Computed values

formula  symmetry  case  functional  remark  result
RbMnO4  Pnma  holes  r²SCAN + SOC  The holes are so heavy that they may hop rather than move in bands, which the calculation assumes  maximum PF/τ at room temperature 8.5 ×10¹⁰ W/(m K² s); maximum PF/τ at 600 K 12 ×10¹⁰ W/(m K² s); maximum PF/τ at 900 K 12 ×10¹⁰ W/(m K² s)
MoMgO<sub>4</sub>  C2/c  positive charge carriers (holes)  r²SCAN + SOC  -  maximum PF/τ at room temperature 8.9 ×10¹⁰ W/(m K² s); maximum PF/τ at 600 K 16 ×10¹⁰ W/(m K² s); maximum PF/τ at 900 K 23 ×10¹⁰ W/(m K² s)
Li<sub>3</sub>In<sub>2</sub>P<sub>3</sub>O<sub>12</sub>  R-3  mobile electrons  r²SCAN + SOC  -  maximum PF/τ at room temperature 3.1 ×10¹⁰ W/(m K² s); maximum PF/τ at 600 K 8.5 ×10¹⁰ W/(m K² s); maximum PF/τ at 900 K 15 ×10¹⁰ W/(m K² s)
ordered Hg<sub>0.5</sub>Zn<sub>0.5</sub>O  R-3m  mobile electrons  HSE06 + SOC  -  (PF/τ)_max (300 K, abs(S) ≥ 100 μV/K) 16 ×10¹⁰ W/(m K² s)
AuCoS<sub>2</sub>  P6<sub>3</sub>/mmc  mobile electrons  r²SCAN + SOC  The undoped crystal's own electrons and holes change the coefficient by 10 μV/K or more up to 10¹⁹ per cm³ at 600 K and up to 10²⁰ at 900 K, and the second set's often at heavier doping and lower temperature too. Those values hang on the gap, and on giving electrons and holes the same relaxation time. r2SCAN usually makes a gap too narrow. HSE06 gives these bands a gap of 1.17 eV  maximum PF/τ at room temperature 30 ×10¹⁰ W/(m K² s); maximum PF/τ at 600 K 84 ×10¹⁰ W/(m K² s); maximum PF/τ at 900 K 120 ×10¹⁰ W/(m K² s)
zinc-blende InAs  F-43m  holes  HSE06 + SOC  -  (PF/τ)_max (300 K, abs(S) ≥ 100 μV/K) 5.2 ×10¹⁰ W/(m K² s); (PF/τ)_max (600 K, abs(S) ≥ 100 μV/K) 22 ×10¹⁰ W/(m K² s)
4H-SnS2  P63mc  electrons  HSE06 + SOC  -  (PF/τ)_max (600 K, abs(S) ≥ 100 μV/K) 28 ×10¹⁰ W/(m K² s)
SnSr<sub>2</sub>Se<sub>3</sub>  Immm  positive charge carriers (holes)  r²SCAN + SOC  -  maximum PF/τ at room temperature 43 ×10¹⁰ W/(m K² s); maximum PF/τ at 600 K 72 ×10¹⁰ W/(m K² s); maximum PF/τ at 900 K 82 ×10¹⁰ W/(m K² s)